We ran PBEsol+DMFT on MnO8Sn3 (R-3m, #166) (at the lattice parameters of MnPt3O8) and found that its largest local d moment surviving at long times in the paramagnet is 3.048 Bohr magnetons and its maximum equal-time d-shell moment is 3.242 Bohr magnetons.
We ran PBEsol+DMFT on CrCoCuSn (P4/nmm) and found that its largest local d moment surviving at long times in the paramagnet is 3.564 Bohr magnetons and its maximum equal-time d-shell moment is 3.792 Bohr magnetons.
When Co11NiRu2Zn2 (I4/mmm, #139) (under biaxial strain of -1% in the (001) plane) is calculated with PBEsol+DMFT, the largest local d moment surviving at long times in the paramagnet is 0.746 Bohr magnetons, the maximum equal-time d-shell moment is 1.556 Bohr magnetons and the mass enhancement factor is 1.901.
When Co4Cu5Ni (P2/m) (on the lattice of Co4Pt5Ni) is calculated with PBEsol+DMFT, the largest local d moment surviving at long times in the paramagnet is 1.552 Bohr magnetons, the maximum equal-time d-shell moment is 1.832 Bohr magnetons and the mass enhancement factor is 5.815.
When CoNi3Cu2 (P3m1) is calculated with PBEsol+DMFT, the largest local d moment surviving at long times in the paramagnet is 0.978 Bohr magnetons, the maximum equal-time d-shell moment is 1.667 Bohr magnetons and the mass enhancement factor is 2.225.
We ran PBEsol+DMFT on MnPt7 (I4/mmm, #139) (under uniaxial strain of +0.5% in the [110] direction) and found that its largest local d moment surviving at long times in the paramagnet is 3.942 Bohr magnetons and its maximum equal-time d-shell moment is 4.049 Bohr magnetons.
When CoPd (Pmma) is calculated with PBEsol+DMFT, the largest local d moment surviving at long times in the paramagnet is 1.655 Bohr magnetons, the maximum equal-time d-shell moment is 1.903 Bohr magnetons and the mass enhancement factor is 4.838.
We ran PBEsol+DMFT on CrH6Li3 (C2/m, #12) and found that its largest local d moment surviving at long times in the paramagnet is 3.244 Bohr magnetons and its maximum equal-time d-shell moment is 3.426 Bohr magnetons.
When Al6NbTi (Cmme, #67) (pressure: 8 GPa) is calculated with PBEsol+DMFT, the largest local d moment surviving at long times in the paramagnet is 0.139 Bohr magnetons, the maximum equal-time d-shell moment is 1.711 Bohr magnetons and the mass enhancement factor is 1.115.
When Cu5Ti3 (P4/mmm, #123) is calculated with PBEsol+DMFT, the largest local d moment surviving at long times in the paramagnet is 0.388 Bohr magnetons, the maximum equal-time d-shell moment is 1.700 Bohr magnetons and the mass enhancement factor is 1.392.
When FeGaPt2 (I4/mmm, #139) is calculated with PBEsol+DMFT, the largest local d moment surviving at long times in the paramagnet is 2.691 Bohr magnetons and the maximum equal-time d-shell moment is 2.847 Bohr magnetons.
When CoNi2InSb (P-6m2) is calculated with PBEsol+DMFT, the largest local d moment surviving at long times in the paramagnet is 0.237 Bohr magnetons, the maximum equal-time d-shell moment is 1.349 Bohr magnetons and the mass enhancement factor is 1.483.
We ran PBEsol+DMFT on CoPt6W (Fmmm, #69) and found that its largest local d moment surviving at long times in the paramagnet is 1.193 Bohr magnetons, its maximum equal-time d-shell moment is 1.744 Bohr magnetons and its mass enhancement factor is 1.884.
We ran PBEsol+DMFT on tetragonal O4V2Zn and found that its largest local d moment surviving at long times in the paramagnet is 1.877 Bohr magnetons and its maximum equal-time d-shell moment is 2.128 Bohr magnetons.
When Co2FePd (P4/nmm, #129) is calculated with PBEsol+DMFT, the largest local d moment surviving at long times in the paramagnet is 2.284 Bohr magnetons and the maximum equal-time d-shell moment is 2.609 Bohr magnetons.
When ordered TiS1.25Se0.5Te0.25 (P3m1, #156) is calculated with PBEsol+DMFT, the largest local d moment surviving at long times in the paramagnet is 0.142 Bohr magnetons, the maximum equal-time d-shell moment is 1.537 Bohr magnetons and the mass enhancement factor is 1.124.
We ran PBEsol+DMFT on NiWO4 (P2/c) (+1.5% uniaxial strain along [010]) and found that its largest local d moment surviving at long times in the paramagnet is 1.853 Bohr magnetons and its maximum equal-time d-shell moment is 1.897 Bohr magnetons.
We ran PBEsol+DMFT on Sr2RhPtSi2 (P-4m2) (on the lattice of Sr2RhCoSi2) and found that its largest local d moment surviving at long times in the paramagnet is 0.000 Bohr magnetons, its maximum equal-time d-shell moment is 1.145 Bohr magnetons and its mass enhancement factor is 1.012.
We ran PBEsol+DMFT on Al4CoPtRh2 (R-3m, #166) (under biaxial strain of -2% in the (0001) plane) and found that its largest local d moment surviving at long times in the paramagnet is 0.523 Bohr magnetons, its maximum equal-time d-shell moment is 1.381 Bohr magnetons and its mass enhancement factor is 1.529.
When Co2Ge2La (I4/mmm, #139) is calculated with PBEsol+DMFT, the largest local d moment surviving at long times in the paramagnet is 0.279 Bohr magnetons, the maximum equal-time d-shell moment is 1.435 Bohr magnetons and the mass enhancement factor is 1.409.
We ran PBEsol+DMFT on CrIr2Rh (P4/mmm) and found that its largest local d moment surviving at long times in the paramagnet is 1.272 Bohr magnetons, its maximum equal-time d-shell moment is 2.411 Bohr magnetons and its mass enhancement factor is 1.994.
When CoGaGeSc2 (C2/m, #12) (at the lattice parameters of Sc2CoSiGe) is calculated with PBEsol+DMFT, the largest local d moment surviving at long times in the paramagnet is 0.149 Bohr magnetons, the maximum equal-time d-shell moment is 1.421 Bohr magnetons and the mass enhancement factor is 1.140.
We ran PBEsol+DMFT on Mn3TeO6 (R-3) and found that its largest local d moment surviving at long times in the paramagnet is 4.854 Bohr magnetons and its maximum equal-time d-shell moment is 4.869 Bohr magnetons.
We ran PBEsol+DMFT on HfVSi (P-62m) and found that its largest local d moment surviving at long times in the paramagnet is 0.798 Bohr magnetons, its maximum equal-time d-shell moment is 2.034 Bohr magnetons and its mass enhancement factor is 1.660.
When SeSn2TaTe7V (Pm, #6) is calculated with PBEsol+DMFT, the largest local d moment surviving at long times in the paramagnet is 0.826 Bohr magnetons, the maximum equal-time d-shell moment is 2.071 Bohr magnetons and the mass enhancement factor is 1.301.
When As2Cr3O2Pb2 (I-4m2, #119) (under biaxial strain of -3% in the (001) plane) is calculated with PBEsol+DMFT, the largest local d moment surviving at long times in the paramagnet is 3.700 Bohr magnetons and the maximum equal-time d-shell moment is 3.800 Bohr magnetons.
When La2P3Pd4 (I-4m2, #119) is calculated with PBEsol+DMFT, the largest local d moment surviving at long times in the paramagnet is 0.023 Bohr magnetons, the maximum equal-time d-shell moment is 0.771 Bohr magnetons and the mass enhancement factor is 1.012.
When Fe5MnPdPt (Amm2, #38) is calculated with PBEsol+DMFT, the largest local d moment surviving at long times in the paramagnet is 3.499 Bohr magnetons and the maximum equal-time d-shell moment is 3.674 Bohr magnetons.
We ran PBEsol+DMFT on BaNiPb3 (I4mm, #107) (at the lattice parameters of BaPdPb3) and found that its largest local d moment surviving at long times in the paramagnet is 0.059 Bohr magnetons, its maximum equal-time d-shell moment is 0.962 Bohr magnetons and its mass enhancement factor is 1.153.
When Al3Cd2CrO8 (R-3m, #166) (shear strain of +1.12% between the [11-20] and [0001] directions) is calculated with PBEsol+DMFT, the largest local d moment surviving at long times in the paramagnet is 2.969 Bohr magnetons and the maximum equal-time d-shell moment is 3.098 Bohr magnetons.
We ran PBEsol+DMFT on Au2CuPd4Pt (I4/mmm, #139) and found that its largest local d moment surviving at long times in the paramagnet is 0.064 Bohr magnetons, its maximum equal-time d-shell moment is 0.689 Bohr magnetons and its mass enhancement factor is 1.072.
We ran PBEsol+DMFT on C5MoSi4 (R3m, #160) and found that its largest local d moment surviving at long times in the paramagnet is 0.127 Bohr magnetons, its maximum equal-time d-shell moment is 1.743 Bohr magnetons and its mass enhancement factor is 1.121.